{"compound": "Ba8Sr8Ca7GdMo8O47N", "space_group": "P1", "method": "HSE06, on the structure from r²SCAN, of the electrons alone, at long wavelengths", "refractive index n": 2.041, "linear birefringence": 0.012}
{"compound": "calcium ferrite-type MgAl2O4", "space_group": "Pnma", "method": "HSEsol, of the electrons alone, at long wavelengths", "refractive index n": 1.751, "linear birefringence": 0.011, "measured": "MgAl2O4 (spinel, Fd-3m): refractive index 1.719 (ceramic, at 546 nm)"}
{"compound": "LaTiSbO6", "space_group": "P312", "method": "HSE06, of the electrons alone, at long wavelengths", "refractive index n": 1.985, "linear birefringence": 0.147}
{"compound": "YAlO3", "space_group": "Pbcm", "method": "r²SCANh, of the electrons alone, at long wavelengths", "refractive index n": 1.942, "linear birefringence": 0.027, "measured": "YAlO3 (Pnma): refractive index 1.95, size of the birefringence 0.017 (single crystal, at 589 nm)"}
{"compound": "InSBr", "space_group": "R3m", "method": "HSE06+D3, of the electrons alone, at long wavelengths", "refractive index n": 2.214, "linear birefringence": 0.282}
{"compound": "SrO2", "space_group": "I4/mmm", "method": "r²SCAN0, of the electrons alone, at long wavelengths", "refractive index n": 1.702, "linear birefringence": 0.095}
{"compound": "hafnon (HfSiO4)", "method": "r²SCAN, of the electrons alone, at long wavelengths", "refractive index n": 1.925, "linear birefringence": 0.052}
{"compound": "Sr16Ca7AlW7SbO48", "space_group": "P1", "method": "r²SCANh, of the electrons alone, at long wavelengths", "refractive index n": 1.950, "linear birefringence": 0.011}